clean α-Al$_{2}$O$_{3}$(0001) surface, band of the Al-O stretch of O bonded to three Al and Hf (mixed with the motion of the slab's own bonds; antisymmetric Al-O stretch of O bonded to two Al and Hf; one mode per cell) at the reacting site before the step HfCl3* → HfCl2* + Cl* (earlier: HfCl4 dissociates at its bond to Cl), computational cell 1.4 nm² in area by GGA-PBEsol (remark: not checked against measurements; other bonds also changed, which the equation doesn't show; less sure, as it couples to atoms that were held) → infrared intensity (per cell, field normal to the surface) 21 km/mol
pristine Ir(111), band of the rock of CH3 bonded to Pt (mixed with the bend of CH bonded to two C and Pt; 5 modes per cell) at the reacting site after the step Pt(MeCp)Me3 → Pt(MeCp)Me2* + Me*, computational cell 1.0 nm² in area by GGA-PBEsol (remark: not checked against measurements; other bonds also changed, which the equation doesn't show; the product may have lower forms) → infrared intensity (per cell, field normal to the surface) 12 km/mol
otherwise H-passivated (110) surface of Si, band of the rock of SiH3 bonded to Si (mixed with the rock of SiH3 bonded to Ge; 2 modes per cell) at the reacting site after the step Si2H6(g) → SiH3* + SiH3* (at two bonded surface atoms (bare Si and bare Ge)), computational cell 1.3 nm² in area by GGA-PBEsol (remark: not checked against measurements; the product may have lower forms) → infrared intensity (per cell, field normal to the surface) 0.8 km/mol
(0001)-oriented β-Si$_{3}$N$_{4}$ with 6.0 NH$_{2}$ and 6.0 NH surface species per nm², band of the symmetric N-C stretch of CH3 bonded to N (one mode per cell) at the reacting site after the step N-H* + Mo(NtBu)2(NMe2)2 → N-Mo(NtBu)2(NMe2)* + HNMe2, computational cell 1.5 nm² in area by rev-vdW-DF2 (remark: not checked against measurements; the product may have lower forms) → infrared intensity (per cell, field normal to the surface) 0.9 km/mol
OH-terminated α-cristobalite SiO$_{2}$(101) with 4.9 single Si-OH groups per nm², band of the O-H stretch of hydrogen-bonded OH bonded to Si (the lower in wavenumber of 2 such; one mode per cell) at the reacting site after the step O-Ru(EtCp)* + N2H4 → O-Ru(NHNH2)* + EtCpH (earlier: Ru(EtCp)(dmpd) binds at O-H and loses dmpd as Hdmpd; dmpd = 2,4-dimethylpentadienyl), computational cell 1.6 nm² in area by r2SCAN+rVV10 (remark: not checked against measurements; the product may have lower forms) → infrared intensity (per cell, field normal to the surface) 550 km/mol
pristine Ru(0001), band of the Ru-S stretch of S bonded to C and three Ru (the lower in wavenumber of 2 such; one mode per cell) at the reacting site after the step EtSH → SEt* + H* (EtSH dissociates at a bond to H), computational cell 1.0 nm² in area by rev-vdW-DF2 (remark: not checked against measurements; the product may have lower forms) → infrared intensity (per cell, field normal to the surface) 0.0 km/mol
amorphous InGaZnO4 with 6.9 OH per nm², band of the O-H stretch of OH bonded to Ga (one mode per cell) at the reacting site after the step O-H* + O-AlCl2* → (O)2AlCl* + HCl (earlier: AlCl3 monomer binds at O-H and loses Cl as HCl), 1.2 nm² cell by GGA-PBEsol (remark: not checked against measurements; one small patch, and a learned potential made the glass; other bonds also changed, which the equation doesn't show; the product may have lower forms; rough, from few k-points) → infrared intensity (per cell, summed over both in-plane directions) 43 km/mol
HfO$_{2}$($\bar{1}$11) (monoclinic, hydroxylated, terminal OH 2.3/nm², bridging OH 2.3/nm²), band of the C-H stretch of CH bonded to two C and Ru (5 modes per cell) at the reacting site after the step O-H* + RuCp2 → O-Ru(C5H5)* + CpH, computational cell 1.3 nm² in area by rev-vdW-DF2 (remark: not checked against measurements; the product may have lower forms) → infrared intensity (per cell, field normal to the surface) 2.3 km/mol